orthorhombic Ba2Pd3As3 [#71], substitutional calcium on the barium site (Ca_Ba) (next to 8 As and 6 Pd), 1/8 substitution | PET-MAD-S 1.6 (machine-learned potential) | substitution energy: 0.30 eV